According to r2SCAN, an added Na atom in RuSi (Pm-3m) (occupying a Si site after displacing its Si atom) has a local magnetic moment on Na of 0 Bohr magnetons, a relaxation volume of 26.9 Å^3, a shortest Na-Ru interatomic distance of 2.64 Å and a shortest Na-Si interatomic distance of 2.72 Å.